According to r²SCAN+D3(BJ), C₃H₅AuClN (P2₁/m) (remark: without LO-TO splitting) has an ω_max(Γ) of 3141 cm⁻¹.